Calculated properties

Q: What does DFT-HSE06 give for a Ga vacancy near the SiO2/GaN(1-100) interface (in GaN, 6.2 Å from interface 2, bonded to 4 N atoms) (remark: one site in one model; this method missed its lab check)?
A: The -1/-2 CTL referenced to the VBM of amorphous SiO2 is 3.22 eV, the E_C − E_t (-1/-2, a-SiO2) is 4.26 eV, the thermodynamic charge transition level ε(-2/-3) referenced to the GaN valence band maximum is 2.41 eV, the (-2/-3) charge transition level below the CBM of GaN is 0.80 eV, the -2/-3 CTL referenced to the VBM of amorphous SiO2 is 3.68 eV and the E_C − E_t (-2/-3, a-SiO2) is 3.79 eV.

Q: What does DFT-HSE06 give for C on Si's site near the interface of nitrided SiO2 on the polar faces of 4H-SiC (3.2 Å into the 4H-SiC from interface 1, the Si face, (0001), of 4H-SiC against nitrided SiO2, at a site bonded to 4 C) (remark: one site in one model; this method missed its lab check)?
A: The 0/-1 CTL referenced to the VBM of amorphous SiO2 is 5.26 eV and the E_C − E_t (0/-1, a-SiO2) is 2.21 eV.